KCsPH [P3m1, trigonal] was studied in PBEsol, where its static relative permittivity equals 12.7.

Cs2Ge2O3 [R-3m, rhombohedral] was studied in GAM, where its mean atomic volume equals 26.1 Å3/atom.